Simulation summary

Ca3 Cu2 Si4 Zn2 (space group #71); r2SCAN; C$_{44}$: 44.0 GPa; C$_{55}$: 61.1 GPa; C$_{66}$: 41.1 GPa
As2 Mg1 Pd7 (space group #139); r2SCAN; C$_{11}$: 199 GPa; C$_{12}$: 123 GPa; C$_{13}$: 124 GPa; C$_{33}$: 189 GPa; C$_{44}$: 53.6 GPa; C$_{66}$: 58.6 GPa
Sr3Pt2Si4 (space group C2/m); r2SCAN; C$_{11}$: 112 GPa; C$_{12}$: 50.5 GPa; C$_{13}$: 57.2 GPa; C$_{22}$: 158 GPa; C$_{23}$: 59.5 GPa; C$_{33}$: 131 GPa
V5MnSi2 (space group P-4m2); r2SCAN; C$_{11}$: 331 GPa; C$_{12}$: 102 GPa; C$_{13}$: 78.5 GPa; C$_{33}$: 416 GPa; C$_{44}$: 117 GPa; C$_{66}$: 124 GPa
In2 Mn1 Ti6 (space group #189); r2SCAN; C$_{11}$: 169 GPa; C$_{12}$: 75.9 GPa; C$_{13}$: 57.4 GPa; C$_{33}$: 170 GPa; C$_{44}$: 60.0 GPa
In3 Ni2 Y2 (space group #12); r2SCAN; C$_{44}$: 63.6 GPa; C$_{55}$: 40.0 GPa; C$_{66}$: 39.1 GPa; C$_{15}$: 2.1 GPa; C$_{25}$: 0.5 GPa; C$_{35}$: 10.7 GPa
Au1 I6 Na1 (space group #2); r²SCAN+rVV10; C$_{24}$: 0.7 GPa; C$_{25}$: -2.1 GPa; C$_{26}$: 1.4 GPa; C$_{34}$: 2.9 GPa; C$_{35}$: -1.3 GPa; C$_{36}$: 0.9 GPa
Ba2 Se5 Ti1 (space group #14); r²SCAN+rVV10; C$_{44}$: 22.8 GPa; C$_{55}$: 21.9 GPa; C$_{66}$: 29.5 GPa; C$_{15}$: -0.8 GPa; C$_{25}$: -0.3 GPa; C$_{35}$: 0.9 GPa
Co2 Ga1 La1 N1 (space group #63); r2SCAN; C$_{11}$: 202 GPa; C$_{12}$: 74.4 GPa; C$_{13}$: 110 GPa; C$_{22}$: 209 GPa; C$_{23}$: 59.5 GPa; C$_{33}$: 191 GPa
Ir1 Mg3 Zn8 (space group #160); r2SCAN; C$_{11}$: 179 GPa; C$_{12}$: 65.4 GPa; C$_{13}$: 55.8 GPa; C$_{33}$: 179 GPa; C$_{44}$: 63.4 GPa; C$_{14}$: -6.8 GPa
Ni2Zn2Ga (space group C2/m); r2SCAN; C$_{11}$: 246 GPa; C$_{12}$: 145 GPa; C$_{13}$: 81.9 GPa; C$_{22}$: 250 GPa; C$_{23}$: 79.8 GPa; C$_{33}$: 252 GPa
Al1 F6 Li1 Sr1 (space group #14); r2SCAN; C$_{46}$: 8.9 GPa
Ti3NbRh2 (space group P4/mmm); r2SCAN; C$_{11}$: 223 GPa; C$_{12}$: 206 GPa; C$_{13}$: 125 GPa; C$_{33}$: 259 GPa; C$_{44}$: 66.6 GPa; C$_{66}$: 64.8 GPa
BaLa(BO3)2 (space group R-3); r2SCAN; C$_{15}$: -4.2 GPa
Al3 In1 La2 Zn4 (space group #115); r2SCAN; C$_{11}$: 132 GPa; C$_{12}$: 29.5 GPa; C$_{13}$: 58.8 GPa; C$_{33}$: 116 GPa; C$_{44}$: 57.5 GPa; C$_{66}$: 49.6 GPa
C26H24Cd2N6O14 (space group P-1); r²SCAN+rVV10; C$_{45}$: 1.1 GPa; C$_{46}$: 1.9 GPa; C$_{56}$: 3.1 GPa